First-principles data

[DFT-HSE06] MgZn5Se4Te2 in P31m, no. 157: calculated electronic band gap = 2.30 eV
[r2SCAN+D3(BJ)-ATM] BNbO4 in F-43m, no. 216: calculated electronic band gap = 4.97 eV
[AK13] MgPbSn2Te4 in P2/m, no. 10: calculated electronic band gap = 0.41 eV
[GW (G₀W₀@r2SCAN)] Ga2AlPAs2 in P3m1, no. 156, -0.75% biaxial strain in the (0001) plane: calculated electronic band gap = 1.87 eV
[vdW-DF-cx] Sc2GaN3 in Immm, no. 71: calculated electronic band gap = 0.80 eV
[HSE06+D3(BJ)] Zr2SSe3 in C2/m, no. 12: calculated electronic band gap = 0.99 eV
[DD-r2SCANH] CNH6F in R3m, no. 160, +1% biaxial strain in the (0001) plane: calculated electronic band gap = 11.35 eV
[DFT-HSE06] TiMo5Sb2 in P-4m2, no. 115, on the lattice of TiV5Sb2: calculated electronic band gap = 0.00 eV
[r2SCAN+rVV10] CdZr3N in Pmmm, no. 47: calculated electronic band gap = 0.00 eV
[HSE12s] Ta2VN3 in Ima2, no. 46: calculated electronic band gap = 0.00 eV
[DFT-HSE06] LaZnAs in P3m1, no. 156: calculated electronic band gap = 0.00 eV
[DFT-HSE06] WAlO4 in Cmmm, no. 65, +3.6% biaxial strain in the (010) plane, other dimensions held: calculated electronic band gap = 0.00 eV